Calculated properties

[DFT (r2SCAN)] InGaZnO4 in the amorphous state, 12 O atoms (those within 4 Å of the defect) at interstitial H (charge -1; as H on metal; nearest metals Zn at 1.6 Å, In at 1.9 Å, Zn at 2.6 Å, Ga at 3.0 Å and In at 3.3 Å) (remark: not checked against measurements; a learned potential made the glass; usually not the lowest form at this charge; without the cell's charged background, about 0.2 eV higher per unit of positive charge): mean initial-state O 1s binding-energy shift (relative to the same atoms without the defect) = -0.08 eV
[PBEsol on HSE06 geometries] a-Al2O3/a-InGa3Zn2O8 stack, model's 8 O atoms bonded to two Ga and one In in the amorphous InGa3Zn2O8 in a stack (remark: atoms' shifts narrowly missed their lab check; one small model of the interface): mean initial-state O 1s binding-energy shift (relative to the mean line inside the amorphous InGa3Zn2O8) = -0.06 eV, lowest initial-state O 1s binding-energy shift (relative to the mean line inside the amorphous InGa3Zn2O8) = -0.36 eV, highest initial-state O 1s binding-energy shift (relative to the mean line inside the amorphous InGa3Zn2O8) = 0.35 eV
[DFT (r2SCAN)] amorphous In-Zn mixed oxide with a molar In-to-Zn ratio of 1:2, 12 O atoms (those within 4 Å of the defect) at an O vacancy (charge 0; the missing O was bonded to 2 In and 3 Zn; nearest metals Zn at 2.0 Å, In at 2.0 Å, Zn at 2.1 Å, In at 2.2 Å and Zn at 2.5 Å) (remark: not checked against measurements; a learned potential made the glass; it may ionize in a larger cell): mean initial-state O 1s binding-energy shift (relative to the same atoms without the defect) = 0.01 eV
[DFT (r2SCAN)] amorphous In-Ga-Zn-O (In:Ga:Zn = 2:1:2), 12 non-hydroxyl O atoms (those within 4 Å of the defect) at interstitial H (charge -1; as a hydroxyl; nearest metals In at 2.6 Å, In at 2.6 Å, Zn at 2.7 Å, Zn at 2.8 Å and Zn at 3.0 Å) (remark: not checked against measurements; a learned potential made the glass; it may ionize in a larger cell; metals trap two of the electrons, and in HSE06 such forms are almost never as stable as charge +1; includes a lasting rearrangement of the glass; without the cell's charged background, about 0.2 eV higher per unit of positive charge): mean initial-state O 1s binding-energy shift (relative to the same atoms without the defect) = -0.03 eV
[PBEsol on r2SCAN geometries] sandwich of non-crystalline SiO2 between tungsten (110) slabs enriched in oxygen by 1.8 atoms per nm², model's 4 O atoms bonded to two Si and one W in the amorphous SiO2 in a stack (remark: atoms' shifts narrowly missed their lab check; one small model of the interface; the stack has a lower, rebuilt form; the shift's zero is unsure by a few tenths of an eV): mean initial-state O 1s binding-energy shift (relative to the mean line 3 to 5.5 Å from the metal in the amorphous SiO2) = 0.51 eV, lowest initial-state O 1s binding-energy shift (relative to the mean line 3 to 5.5 Å from the metal in the amorphous SiO2) = 0.37 eV, highest initial-state O 1s binding-energy shift (relative to the mean line 3 to 5.5 Å from the metal in the amorphous SiO2) = 0.61 eV
[DFT (r2SCAN)] amorphous In-Ga-Zn-O (In:Ga:Zn = 3:1:2), 11 O atoms (those within 4 Å of the defect) at interstitial H (charge -1; as H on metal; nearest metals Zn at 1.7 Å, In at 1.9 Å, In at 2.8 Å, Zn at 3.0 Å and Zn at 3.2 Å) (remark: not checked against measurements; a learned potential made the glass; usually not the lowest form at this charge; includes a lasting rearrangement of the glass; without the cell's charged background, about 0.2 eV higher per unit of positive charge): mean initial-state O 1s binding-energy shift (relative to the same atoms without the defect) = 0.01 eV
[PBEsol on HSE06 geometries] orthorhombic Hf0.5Zr0.5O2(100) on amorphous Al2O3, model's 41 O atoms bonded to two Hf and two Zr in the orthorhombic Hf0.5Zr0.5O2 in a stack (remark: atoms' shifts narrowly missed their lab check; one small model of the interface; the alloy is an ordered stand-in): mean initial-state O 1s binding-energy shift (relative to the mean line inside the orthorhombic Hf0.5Zr0.5O2) = 0.18 eV, lowest initial-state O 1s binding-energy shift (relative to the mean line inside the orthorhombic Hf0.5Zr0.5O2) = -0.16 eV, highest initial-state O 1s binding-energy shift (relative to the mean line inside the orthorhombic Hf0.5Zr0.5O2) = 0.48 eV
[PBEsol on HSE06 geometries] HfO2/nitrided-SiO2 gate stack on Si(001), model's 3 O atoms bonded to two Hf and one Si in the amorphous SiO2 on the channel's lower face in a stack (remark: atoms' shifts narrowly missed their lab check; one small model of the interface; includes this model's interface dipole): mean initial-state O 1s binding-energy shift (relative to the mean line inside the amorphous SiO2 on the channel's upper face) = 0.41 eV, lowest initial-state O 1s binding-energy shift (relative to the mean line inside the amorphous SiO2 on the channel's upper face) = 0.20 eV, highest initial-state O 1s binding-energy shift (relative to the mean line inside the amorphous SiO2 on the channel's upper face) = 0.72 eV
[DFT (r2SCAN)] amorphous In-Ga-Zn-O (In:Ga:Zn = 2:2:1), 98 O atoms, undefected host, quenched structure no. 6 (remark: not checked against measurements; a learned potential made the glass): mean initial-state O 1s binding-energy shift (of the 6 bonded to 3 In and 1 Zn, relative to the mean of all) = -0.01 eV, mean initial-state O 1s binding-energy shift (of the 13 bonded to 1 In and 2 Ga, relative to the mean of all) = 0.14 eV, mean initial-state O 1s binding-energy shift (of the 7 bonded to 1 In, 2 Ga and 1 Zn, relative to the mean of all) = 0.13 eV, mean initial-state O 1s binding-energy shift (of the 11 bonded to 1 In, 1 Ga and 1 Zn, relative to the mean of all) = -0.06 eV, mean initial-state O 1s binding-energy shift (of the 7 bonded to 1 In, 1 Ga and 2 Zn, relative to the mean of all) = 0.02 eV
[DFT (r2SCAN)] amorphous In-Ga-Zn-O (In:Ga:Zn = 1:1:2), 90 O atoms, undefected host, quenched structure no. 3 (remark: not checked against measurements; a learned potential made the glass): mean initial-state O 1s binding-energy shift (of the 3 bonded to 2 In and 1 Zn, relative to the mean of all) = -0.19 eV, mean initial-state O 1s binding-energy shift (of the 8 bonded to 2 In and 2 Zn, relative to the mean of all) = 0.04 eV, mean initial-state O 1s binding-energy shift (of the 4 bonded to 3 In and 1 Zn, relative to the mean of all) = 0.10 eV, mean initial-state O 1s binding-energy shift (of the 3 bonded to 1 In, 2 Ga and 1 Zn, relative to the mean of all) = 0.42 eV, mean initial-state O 1s binding-energy shift (of the 8 bonded to 1 In, 1 Ga and 1 Zn, relative to the mean of all) = -0.27 eV, mean initial-state O 1s binding-energy shift (of the 7 bonded to 1 In, 1 Ga and 2 Zn, relative to the mean of all) = -0.03 eV
[DFT (r2SCAN)] Ga2O3 in the amorphous state, 14 O atoms (those within 4 Å of the defect) at an O vacancy (charge 0; the missing O was bonded to 2 Ga; nearest metals Ga at 1.3 Å, Ga at 1.6 Å, Ga at 3.0 Å, Ga at 3.5 Å and Ga at 3.7 Å) (remark: not checked against measurements; a learned potential made the glass; includes a lasting rearrangement of the glass): mean initial-state O 1s binding-energy shift (relative to the same atoms without the defect) = -0.14 eV
[DFT (r2SCAN)] amorphous In-Ga-Zn-O (In:Ga:Zn = 1:3:6), 10 non-hydroxyl O atoms (those within 4 Å of the defect) at interstitial H (charge +1; as a hydroxyl; nearest metals Zn at 2.5 Å, In at 2.5 Å, Zn at 2.8 Å, In at 2.8 Å and Zn at 2.8 Å) (remark: not checked against measurements; a learned potential made the glass; without the cell's charged background, about 0.2 eV higher per unit of positive charge): mean initial-state O 1s binding-energy shift (relative to the same atoms without the defect) = 0.03 eV